Calculated properties

amorphous In₂O₃, O atom (bonded to 3 In; 2.04 Å from the defect) at interstitial H (charge +1; as a hydroxyl; nearest metals In at 2.6 Å, In at 2.6 Å, In at 2.6 Å, In at 3.1 Å and In at 3.5 Å) | LAK on r2SCAN geometries (remark: such values missed their lab check; a learned potential made the glass) | quadrupole coupling C_Q of ¹⁷O 4.55 MHz